substrate-free (100) film of beta-Ga2O3 (C2/m) made up of 6 cationic layers, indexed on a 12.2 × 3.0 × 5.8 Å cell, 2×1 cell, bare, 2 Mg for Ga and 1 O vacancy per 35 Å² cell, dopants in the outermost cation layer; r2SCAN on r2SCAN+rVV10 geometries (remark: the same calculation in r2SCAN+rVV10 missed its lab check); E_seg relative to the middle of the film (negative means favorable) -0.302 eV per Mg
isolated ZnO(10-10) slab of 6 cation planes built from the P6_3mc wurtzite phase, unpassivated slab, 2×1 in-plane supercell, 1 Mg in place of Zn per 34 Å², dopants in the outermost cation plane; PBEsol on r2SCAN+rVV10 geometries (remark: the same calculation in r2SCAN+rVV10 missed its lab check); E_seg relative to the middle of the film (negative means favorable) 0.030 eV per Mg